{"formula": "gas-phase reaction Al(N(CH3)2)F2 → Al(N(CH3)2)F + F", "xc": "a collision-limit estimate on r2SCAN-D4//PBE0-D3(BJ) with Lindemann falloff", "remark": "not checked against measurements", "log k upper limit (base 10, k in s⁻¹) at 300 °C and 100 Pa N2": -40.7}
{"formula": "SBr(g) + e⁻ → S(g) + Br⁻(g)", "xc": "B2GP-PLYP-D3(BJ)//ωB97X-D3(BJ)", "remark": "not checked against measurements", "Eth (thermochemical, 0 K) [eV]": -0.84}
{"formula": "S substituting for Si at the coincidence interface of Si-terminated CoSi2(111) with N-terminated wurtzite AlN(000-1)", "case": "one solute atom per 1.10 nm², matched at 9:13 surface cells, rotated by 13.9°, AlN strained by 0.7% and 0.7%", "xc": "DFT (PBEsol)", "remark": "not checked against measurements; an idealized interface, with no sites tried inside the AlN", "minimum segregation energy over all sites, relative to a substitutional site in bulk CoSi2 (negative if bound) [eV]": -0.32}
{"formula": "amorphous HfO2 with 6.7 OH per nm², after adsorbing 5.0 HF per nm²", "case": "1.20 nm² cell", "xc": "r2SCAN+rVV10", "remark": "a rebuilt layer, which a real surface needn't reach; one patch of a glass that a learned potential made", "Bader charge state (average net charge) of newly added F attached to 1 Hf [e]": -0.77, "average F-Hf distance for added F with 1 bonded Hf neighbors [angstrom]": 2.002}
{"formula": "gaseous tin tetrabromide (SnBr4)", "case": "Br atom (bonded to Sn; one of 4 alike), isolated molecule", "xc": "r2SCAN+rVV10", "Br–Sn bond length [angstrom]": 2.45}
{"formula": "aqueous-phase hydrolysis of the Ga-As linkage by H3O⁺ in the GaCl2(H2O)-AsH2 cluster representing GaAs", "case": "3 further explicit waters, etchant at 1 mol/L, hydrolysis", "xc": "PBE0-D3(BJ)/SMD//B3LYP-D4", "remark": "this method missed its lab check; the metal has fewer neighbors than in many solids, so may react far more easily than its film; the metal may hold too few waters; ωB97M-V's barriers on metals are below measured ones", "Δ‡G at 25 °C (greatest increase from the reactants or any preceding local minimum) [kJ/mol]": 50.5, "log10 of the Eyring rate constant per bond (s⁻¹) at 25 °C and 1 M etchant": 3.9}
{"formula": "diamond cubic Si", "sg": "Fd-3m", "case": "interstitial Mo, net spin 1 μB at charge +1 and 0 μB at charge 0", "xc": "DD-r2SCAN", "remark": "such barriers missed their lab check, and real ones can be far lower", "Eb (Marcus), electron capture, q = +1 [eV]": 2.00, "hole capture barrier from Marcus theory (initial charge state 0) [eV]": 0.12}
{"formula": "gaseous SiI(OMe)3", "case": "name: iodotrimethoxysilane", "xc": "ωB97X-D3(BJ)", "charge on the Si atom from Hirshfeld population analysis (HPA) [e]": 0.48, "charge on the I atom from Hirshfeld population analysis (HPA) [e]": -0.12, "Hirshfeld charge per OMe ligand [e]": -0.12}
{"formula": "reaction Al(dmap)(CH3)2* → Al(dmap)(CH3)* + CH3* on Al-terminated θ-CuAl2(001)", "case": "dmap: 1-dimethylamino-2-propoxide", "xc": "harmonic transition-state theory on optB88-vdW//rev-vdW-DF2", "remark": "the same calculation in rev-vdW-DF2 missed its lab check on barriers", "log10 k_fwd (s⁻¹) at 200 °C": 7.9, "log10 k_fwd (s⁻¹) at 300 °C": 8.6, "log10 k_fwd (s⁻¹) at 400 °C": 9.1, "300 °C reverse rate constant per site at unit coverages, log10(k/s⁻¹)": 6.6, "log10 of the reaction probability per gas-surface collision at 300 °C": 0.0}
{"formula": "SiN(CH3)2_ads + H_ads -> HN(CH3)2_ads + Si_ads on CoSi(100) (mixed Co/Si-terminated)", "xc": "harmonic transition-state theory on rev-vdW-DF2", "remark": "this method missed its lab check on barriers; the saddle is only one stage's, and another may be higher; DFT didn't follow the whole path", "log10 of the forward rate constant in s⁻¹ at 200 °C, per site at unit coverages": 6.2, "log10 of the forward rate constant in s⁻¹ at 300 °C, per site at unit coverages": 7.5, "log10 of the forward rate constant in s⁻¹ at 400 °C, per site at unit coverages": 8.5, "300 °C reverse rate constant per site at unit coverages, log10(k/s⁻¹)": 5.3}
{"formula": "tetragonal P42/nmc ZrO2 with Ga substituting 6.25% of the cation sites and charge-compensating vacancies on 1.56% of the O sites", "case": "clamped to the polar phase's (111) plane at 0% biaxial strain, in its own lowest orientation, one quasi-random Zr30Ga2O63 cell", "xc": "r2SCAN+rVV10", "mass density ρ [g/cm³]": 6.016, "effective frequency of the polar lattice vibrations [1/cm]": 221}
{"formula": "hydrolytic Si–N scission by H3O⁺(aq) in SiH(NH2)2-NHSiH3 (H-rich nitride/polysilazane cluster model)", "case": "3 further explicit waters, etchant at 1 mol/L, associative path", "xc": "ωB97M-V/SMD//B3LYP-D4", "remark": "this method missed its lab check; probably overstates the barrier, as another protonated group would leave first; another path, with a much lower barrier, may be taken instead; ωB97M-V's Si-N barriers are far below those from measured etch rates", "Δ‡G at 25 °C (greatest increase from the reactants or any preceding local minimum) [kJ/mol]": 59.0, "log10 of the Eyring rate constant per bond (s⁻¹) at 25 °C and 1 M etchant": 2.5}
{"formula": "the gas-phase dissociation Nb(NtBu)Br → Nb(NtBu) + Br", "xc": "B2GP-PLYP-D3(BJ)//ωB97X-D3(BJ)", "remark": "not checked against measurements", "BDE at 0 K [eV]": 4.23}
{"formula": "gas-phase reaction AlHMe2 → AlMe2 + H", "xc": "a collision-limit estimate on ωB97M-V//PBE0-D3(BJ)", "remark": "not checked against measurements", "log₁₀ of the upper-bound high-pressure-limit rate coefficient in s⁻¹ at 200 °C": -23.6, "log₁₀ of the upper-bound high-pressure-limit rate coefficient in s⁻¹ at 300 °C": -16.6, "log₁₀ of the upper-bound high-pressure-limit rate coefficient in s⁻¹ at 400 °C": -11.7}
{"formula": "amorphous indium gallium oxide (3:1 In:Ga) with one O replaced by N", "case": "at an O site originally bonded to Ga at 1.93 Å, Ga at 1.93 Å, In at 2.13 Å", "xc": "HISS", "remark": "a learned potential made the glass; not checked against measurements, and a related check on crystals missed; one site in one model", "incorporation energy of ½N2 into the O vacancy (initial charge 0, final charge -1, Fermi energy at the CBM, negative if exothermic) [eV]": 0.18, "incorporation energy of ½N2 into the O vacancy (initial charge +2, final charge -1, Fermi energy at the CBM, negative if exothermic) [eV]": 0.86}
{"formula": "beta-Si3N4", "case": "N self-interstitial (N(i)), in its lowest form at each charge", "xc": "HSE06 hybrid DFT", "remark": "not checked against measurements", "P_min (q = +1, EF at VBM), lowest principal value of the elastic dipole tensor Pij (P > 0 for expansion) [eV]": 9.6, "elastic dipole tensor, middle principal component, q = +1, EF at VBM, positive if the defect expands the lattice [eV]": 18.1, "largest principal value of the elastic dipole tensor in charge state +1 with the Fermi level at the VBM (positive for lattice expansion) [eV]": 28.4}
{"formula": "reaction Ru(acac)2* → Ru(acac)* + acac* on Ru/Si-terminated CsCl-type RuSi(110)", "case": "acac: acetylacetonate", "xc": "optB88-vdW//rev-vdW-DF2", "remark": "the same calculation in rev-vdW-DF2 missed its lab check; the surface itself rearranges; DFT didn't follow the whole path", "transition-state energy relative to the adsorbed reactant [eV]": 0.90}
{"formula": "non-crystalline In–Ga–Zn oxide with [In]:[Ga]:[Zn] = 1:2:1", "case": "random atom, defect-free", "xc": "HSE06 ΔSCF on r2SCAN geometries", "remark": "not checked against measurements; a learned potential made the glass", "O 1s core-level binding energy shift relative to the O average in the defect-free film (maximum over 32 sites) [eV]": 0.96, "dispersion (1 s.d.) of oxygen 1s core-level shifts among 32 sites [eV]": 0.45, "mean core-level binding-energy shift ΔEB of O 1s (3 sites bonded to 2 Ga and 1 Zn, zero at the O average of the defect-free film) [eV]": 0.02, "mean core-level binding-energy shift ΔEB of O 1s (4 sites bonded to 2 In and 1 Ga, zero at the O average of the defect-free film) [eV]": -0.31, "O 1s ⟨ΔEb⟩ over the 4 sites with bonds to 2 In, 1 Ga and 1 Zn (zero at the mean O binding energy of the film without defects) [eV]": -0.02, "mean core-level binding-energy shift ΔEB of O 1s (5 sites bonded to 1 In and 2 Ga, zero at the O average of the defect-free film) [eV]": 0.30}
{"formula": "single Cu adatom on the W_0.75Pb_0.25 top layer of W(110)", "xc": "RPBE", "remark": "the same calculation in r2SCAN+rVV10 missed its lab check on metal adatoms; the added element's arrangement is assumed", "energy change on adsorbing an isolated atom on the surface (negative if bound) [eV]": -2.769}
{"formula": "non-crystalline In–Ga–Zn oxide with [In]:[Ga]:[Zn] = 3:1:2", "case": "In atom (bonded to 5 O; 2.67 Å from the defect) at interstitial H (charge +1; as a hydroxyl; nearest metals In at 2.6 Å, In at 2.7 Å, In at 2.8 Å, Ga at 2.8 Å and In at 2.9 Å)", "xc": "HSE06 on r2SCAN geometries", "remark": "such values missed their lab check, which had only other elements; a learned potential made the glass", "indium-115 quadrupolar coupling C_Q [MHz]": 172}
{"formula": "Ti5Si3", "sg": "P63/mcm", "case": "(10-11) surface, outer planes as cut: Ti/Si/Ti2/Si at depths of 0.0/0.1/0.7/1.2 Å", "xc": "rev-vdW-DF2", "remark": "not checked against measurements", "work function Φ [eV]": 3.9, "observed": "Ti5Si3 (P63/mcm): work function 3.71 eV"}
{"formula": "YSi", "sg": "Cmcm", "case": "stoichiometric crystal", "xc": "RPBE + transition-state theory with r2SCAN vibrations", "remark": "the same calculation in r2SCAN missed its lab check on diffusion in compounds; a lower path may exist", "Ea of the formula-unit net-transport diffusivity (not tracer) at 300 °C, ∥ a [eV]": 4.14, "log10 of the mass-transport (not tracer) diffusion coefficient of whole formula units in cm²/s at 100 °C along the a axis": -55.7, "log10 of the mass-transport (not tracer) diffusion coefficient of whole formula units in cm²/s at 300 °C along the a axis": -36.2, "log10 of the mass-transport (not tracer) diffusion coefficient of whole formula units in cm²/s at 400 °C along the a axis": -30.8}
{"formula": "gas-phase ion-pair formation e⁻ + InMe3(C2H4) → InMe2(C2H4)⁺ + CH3⁻ + e⁻", "xc": "PBE0-D3(BJ)//ωB97X-D3(BJ)", "remark": "not checked against measurements", "Eth (thermochemical, 0 K) [eV]": 8.09}
{"formula": "Co(cyclo[CCHCHCHCH])(CO)2 adsorbed on Si-terminated CoSi2(111) precovered with 1.3 Co(Cp) per nm²", "case": "1.49 nm² cell", "xc": "rev-vdW-DF2", "sum of net atomic Bader charges over the adsorbate [e]": -1.45, "work function change upon adsorption, ΔΦ [eV]": -0.03, "highest harmonic vibrational frequency of the adsorbate [1/cm]": 3146}
{"formula": "wurtzite AlN", "case": "N self-interstitial (N(i)), charge 0, spin 1/2, about Cs symmetry, nucleus: Al with 4 N at 1.84 to 1.88 Å, 2.56 Å from the atom with the most spin, mean of 2 alike", "xc": "r2SCAN on HSE06 geometries", "remark": "the isotropic part lacks core polarization", "²⁷Al isotropic hyperfine coupling constant [MHz]": 60.8, "²⁷Al anisotropic hyperfine constant b (A∥ = a + 2b) [MHz]": 7.18}
{"formula": "aqueous cleavage of the B-O bond of [B(OH)F2-OSiH3]⁻ (a cluster model of borosilicate glass) by F⁻", "case": "3 further explicit waters, etchant at 1 mol/L, an alternative to the lowest path found, direct path with no adduct", "xc": "DLPNO-CCSD(T)/CBS//B3LYP-D4 plus ωB97M-V/SMD solvation", "remark": "this method missed its lab check; continuum solvation is poor at so high a charge", "Δ‡G at 25 °C (greatest increase from the reactants or any preceding local minimum) [kJ/mol]": 156.5}
{"formula": "InGaZnO4", "sg": "P2/m", "case": "F at the O position complexed with Li at the Zn position (F(O)–Li(Zn)), Ga and Zn ordered in rows, charge +1, spin 1/2, on the O site with 3 In and 1 Zn at a mean 2.12 Å, about Cs symmetry, nucleus: Zn with 4 O at 1.93 to 1.98 Å, 2.53 Å from the atom with the most spin", "xc": "DD-PBE0 on HSE06 geometries", "⁶⁷Zn electric quadrupole coupling e²qQ/h [MHz]": -7.54, "net spin within the atom's Voronoi cell [electrons]": 0.009}
{"formula": "neutral N atom interacting with a neutral Ar atom in vacuum", "case": "lowest electronic state found, relative to the separate atoms", "xc": "scalar-relativistic LDA", "remark": "not checked against measurements", "interaction energy at a separation of 2.4 Å [eV]": 0.131, "interaction energy at a separation of 2.6 Å [eV]": 0.008, "interaction energy at a separation of 2.8 Å [eV]": -0.037, "interaction energy at a separation of 3 Å [eV]": -0.046}
{"formula": "Mo(110) surface with a 1/2 ML (2×1) oxygen overlayer in threefold sites", "case": "surface O atom (bonded to 3 Mo, and to Al of the adsorbate; 0.1 Å above the adsorbate-free surface's top heavy atom) beside intact adsorbed AlMe2(OiPr), coverage 0.89 per nm²", "xc": "r2SCAN on r2SCAN+rVV10 geometries", "remark": "at best metastable, as a reacted form is lower", "Bader atomic charge q(O) in the electronic ground state [e]": -1.32, "Bader charge on core-ionised O, counting the hole's positive charge [e]": -0.87}
{"formula": "free-standing graphene sheet with a six-atom vacancy (one ring), N substituted at its 6 edge sites and one H2O molecule on top", "case": "dissociated and chemisorbed", "xc": "HSE06-D3(BJ) on r2SCAN+rVV10 geometries", "remark": "one such state, which may not be the lowest; the spin state depends on the k-mesh", "net spin moment [Bohr magnetons]": 2}
{"formula": "gas-phase dissociative ionization e⁻ + Ge(OMe)3 → Ge(OMe)2⁺ (rearranged) + OCH3 + 2 e⁻", "xc": "PBE0-D3(BJ)//ωB97X-D3(BJ)", "remark": "not checked against measurements", "Eth (thermochemical, 0 K) [eV]": 10.23}
{"formula": "amorphous In-Ga-Zn oxide (In:Ga:Zn = 4:2:3)", "case": "O atom (neighbours Ga at 1.82 Å (which has 4 O), Zn at 2.06 Å (4 O), Zn at 2.06 Å (4 O), In at 2.33 Å (5 O); 3.4 Å from the defect) at an O vacancy holding one H (charge +1; as H on metal; the missing O was bonded to 3 In; nearest metals In at 2.0 Å, In at 2.5 Å, Zn at 2.8 Å, In at 2.9 Å and In at 3.3 Å)", "xc": "r2SCAN meta-GGA", "remark": "not checked against measurements; a learned potential made the glass; without the cell's charged background, about 0.2 eV higher per unit of positive charge; with the core hole its sign may differ", "initial-state ΔBE(O 1s) vs. the O mean in the defect-free film [eV]": 0.77, "initial-state contribution to the O 1s binding energy shift, referenced to the same atom with no defect present [eV]": 0.86}